First-principles data

Calculations on ordered InSb<sub>0.5</sub>As<sub>0.5</sub> in P-6m2 (at 4 gigapascals) with PBEsol yield a mean atomic volume of 24 Å³/atom.
Calculations on CoAu<sub>6</sub>In<sub>2</sub> intermetallic in C2/m with PBEsol yield a mean atomic volume of 17 Å³/atom.